hybrid DFT (HSE06) run on monoclinic Mo7Ag (C2/m), Zn on the Ag site, on 1 of 4 sublattice sites finished: substitutional energy = -1.4 eV
BEEF-vdW run on Ca2MgCu4 (I4/mcm), Sc substituting for Mg, 1 in 4 finished: substitutional energy = 0.0 eV
BEEF-vdW run on orthorhombic Ti2MoGe2Si4 (C222), Sn on the Ge site, on 1 of 8 sublattice sites (remark: doubtful: it includes the strain energy of another functional's geometry) finished: substitutional energy = 1.1 eV
optPBE-vdW run on zinc-blende beryllium sulphide (F-43m), Si on the Be site, on 1 of 27 sublattice sites finished: substitutional energy = 4.8 eV
r2SCAN+D3(BJ) run on NbS (P3m1), Na substituting for Nb, 1 in 18 finished: substitutional energy = -0.2 eV
DFT (r2SCAN) run on trigonal Ba3Ga3Si2NbO14 (P321), Al on the Si site, on 1 of 4 sublattice sites finished: substitutional energy = 3.0 eV
DFT (r2SCAN) run on cubic Cs2NaTlF6 (Fm-3m), Si on the Tl site, on 1 of 4 sublattice sites finished: substitutional energy = -5.4 eV
r2SCAN+SOC run on D022 TaAl3 (I4/mmm), Zr substituting for Ta, 1 in 9 finished: substitutional energy = -0.5 eV
hybrid DFT (HSE06) run on cubic perovskite strontium metasilicate, Ti on the Sr site, on 1 of 8 sublattice sites (remark: doubtful) finished: substitutional energy = 2.8 eV
r2SCAN+D3(BJ)-ATM run on GaAl7P8 (P-42m), Si substituting for Al (site 2 of 4), 1 in 14 finished: substitutional energy = 2.0 eV
DFT (r2SCAN) run on cubic Ti3Ga (Pm-3n), Ge on the Ga site, on 1 of 8 sublattice sites finished: substitutional energy = -0.4 eV
MACE-MPA-0 (machine-learned potential) run on orthorhombic copper germanium selenide, As on the Se site (next to 3 Cu and 1 Ge), on 1 of 15 sublattice sites finished: substitutional energy = 0.8 eV
SCAN+rVV10 run on monoclinic Sr7In3O2 (P2/m), Bi on the In site (next to 2 In and 10 Sr), on 1 of 6 sublattice sites (remark: doubtful: it includes the strain energy of another functional's geometry) finished: substitutional energy = -0.6 eV
r2SCAN+rVV10 run on monoclinic Sb2S2Se (C2/m), P on the S site (3-fold site), on 1 of 12 sublattice sites (remark: doubtful: it includes the strain energy of another functional's geometry) finished: substitutional energy = 1.5 eV
DFT (r2SCAN) run on trigonal ordered CdS0.375Se0.625 (P3m1), Br on the Se site (site 2 of 5), on 1 of 15 sublattice sites finished: substitutional energy = 0.7 eV
PET-OMat-S (machine-learned potential) run on InGa5P2As4 (Pmm2), Hg substituting for Ga (site 1 of 5), 1 in 10 finished: substitutional energy = 1.5 eV
DFT-LDA run on triclinic PbCdSeTe (P1), Sn on the Pb site (next to 3 Se), on 1 of 9 sublattice sites (remark: doubtful: it includes the strain energy of another functional's geometry) finished: substitutional energy = 0.1 eV
MACE-MPA-0 (machine-learned potential) run on Sr2CuO3 (Immm), Re substituting for Sr, 1 in 10 finished: substitutional energy = 4.1 eV
DFT (PBEsol) run on orthorhombic RuNiCu2Al4 (Amm2), Si on the Al site (site 1 of 2), on 1 of 16 sublattice sites finished: substitutional energy = 0.4 eV
hybrid DFT (HSE06) run on AgIn3As2S2 (P-4m2), Se substituting for As, 1 in 8 (remark: doubtful: it includes the strain energy of another functional's geometry) finished: substitutional energy = 0.2 eV
DFT (PBEsol) run on rhombohedral YCu3Se3 (R-3), Ni on the Cu site, on 1 of 12 sublattice sites (remark: doubtful) finished: substitutional energy = 0.4 eV
r2SCAN+D3(BJ)-ATM run on corundum-type In2O3 (R-3c), Sc substituting for In, 1 in 16 finished: substitutional energy = -4.9 eV
DFT (r2SCAN) run on hexagonal Zr3IrNi2Zn3 (P-62m), Co on the Ni site, on 1 of 6 sublattice sites finished: substitutional energy = 0.5 eV
DFT (r2SCAN) run on monoclinic Nb5Ru (C2/m), Ta on the Nb site (site 1 of 3), on 1 of 20 sublattice sites finished: substitutional energy = -0.1 eV